Computed values

r2SCAN+rVV10//rev-vdW-DF2 gives the reaction ScCl3* + Al* → ScCl2* + AlCl* on Al/Sc-terminated Al3Sc(111) precovered with 16.4 Al per nm² (1.16 nm² surface supercell) (remark: the same calculation in rev-vdW-DF2 missed its lab check on clean surfaces' barriers; the surface itself rearranges; the layer rearranges into a lower form than its reference; an adsorbed state may be short-lived) an activation barrier from the separately adsorbed reactants of 0.82 eV.
RPBE-D3//r2SCAN+rVV10 gives MeSO3H adsorbed on hydroxylated α-Al2O3(0001), with 15.3 bridging OH per nm² (coverage 0.73 per nm², intact) (remark: not checked against measurements; at best metastable, as a reacted form is lower in r2SCAN+rVV10) an adsorption energy (negative if bound) of -0.68 eV.
HSE06-D3(BJ)//r2SCAN+rVV10 predicts that the reaction SiH3Cl(g) → SiH2Cl* + H* (dissociative adsorption; SiH2Cl goes to the Ge atom and H to the Si atom) at neighbouring atoms of two dimers in one row (bare Si and bare Ge) on bare Si(001)-2×1 surface (surface cell area 2.36 nm²) (remark: not checked against measurements; a state with two lone dangling bonds may have a lower, spin-polarized form) has a reaction energy (from the separated reactants to the product) of -1.88 eV.
PBE0-D3(BJ)//ωB97X-D3(BJ) predicts that a reaction intermediate of HfCl4 + Al(CH3)3 → Hf(CH3)Cl3 + Al(CH3)2Cl (ligand exchange, gas phase) (singlet spin state, old bonds retained alongside the new) (remark: not checked against measurements) has an enthalpy at 298 K relative to the separated reactants of -75.2 kJ/mol.
transition-state theory on optB88-vdW//r2SCAN+rVV10 predicts that the reaction N-H* + Ru(tmm)(CO)3 → N-Ru(CO)3(tmm·H)* (Ru(tmm)(CO)3 = tricarbonyl(trimethylenemethane)ruthenium) at a full inhibitor layer of butanal (bound by butanal → C4H8O*; 0.9 per nm²) on amorphous Si3N4 with 4.3 NH2 and 4.3 NH per nm² (1.16 nm² cell, gas at 10 Pa) (remark: not checked against measurements; from a constrained structure, not a true saddle; its edge-sharing tetrahedra may be unusually reactive; one patch of a glass that a learned potential made; the product can fall back, so it assumes a further step that takes 1 s; the slab has a lower form; the true top may be higher; with estimated vibrations) has a log10 of the net rate per site in s⁻¹, ignoring competing reactions (150 °C) of -7.6, a log10 of the net rate per site in s⁻¹, ignoring competing reactions (250 °C) of -8.7 and a log10 of the net rate per site in s⁻¹, ignoring competing reactions (350 °C) of -9.5.
r2SCAN gives GaN (P63mc) with Sn on 2.78% of the Ga sites (1.2×10²¹ cm⁻³) (periodic array of neutral dopants, at the undoped r2SCAN lattice, no spin-orbit coupling) (remark: the same calculation in HSE06 missed its lab check) an optical effective mass along c (undoped host with as many electrons in rigid bands) of 0.429 m_e and an optical effective mass perpendicular to c (undoped host with as many electrons in rigid bands) of 0.482 m_e.
ωB97M-V//r2SCAN+rVV10 with a CCSD(T) cluster correction gives the etch step (*Si)3SiF + HF(g) + NH3(g) → (*Si)2SiF2 + *SiH + NH3(g) (HF breaking the Si-Si back bond, with NH3 as the proton's relay) on mono-H-terminated Si(111), one H per top-layer Si (surface unit cell of 1.15 nm²) (remark: r2SCAN+rVV10 missed its lab check on barriers; a higher saddle may lie on the way; the saddle covers only a later part of the step) an activation barrier (from the adsorbed state) of 1.81 eV and a transition-state energy (relative to the separated reactants) of 0.97 eV.
r2SCAN predicts that GeLiZn [P-6m2] (cell and coordinates from the r²SCAN meta-GGA) has a ballistic conductance per area (across the (0001) plane) of 0.202 ×10¹⁵ S/m², a ballistic conductance per area (across the (10-10) plane) of 0.345 ×10¹⁵ S/m², a ballistic conductance per area (across the (11-20) plane) of 0.338 ×10¹⁵ S/m² and a ballistic conductance per area (across the (10-11) plane) of 0.327 ×10¹⁵ S/m².
optB88-vdW on rev-vdW-DF2 geometries gives an ordered monolayer of the phosphonic acid C18H39O3P (R-PO(OH)2 → RPO3* + H2, R = octadecyl) on pristine (110) facet of W (grafting density 3.54 molecules/nm², 1 per simulation cell) (remark: not checked against measurements) a reaction energy per molecule (from the uncoated surface and the gas, negative if favourable) of -5.52 eV.
RPBE-D3//r2SCAN+rVV10 gives MeNH2 adsorbed on bare Ge(100), with buckled dimers (p(2×2)) (non-dissociative adsorption, θ = 0.78 nm⁻²) (remark: the same calculation in r2SCAN+rVV10 missed its lab check) an adsorption energy (negative if bound) of -1.09 eV.
RPBE on r2SCAN+rVV10 geometries gives lone Y atom on a substrate-free pristine 1H-MoTe2 single layer (remark: the same calculation in r2SCAN+rVV10 missed its lab check) a binding energy (at its deepest site, against the free atom, positive if bound) of 2.20 eV and an energy relative to the free atom (at the transition state for passing through) of -0.12 eV.
B3LYP-D4/C-PCM with no outer waters gives aqueous-phase [Cu(C5H7O2)(H2O)4]+ (octahedral, doublet, ligand bound by 2 carbonyl O; ligand, in any protonation state: acetylacetonate) a highest harmonic wavenumber of 3845 cm-1.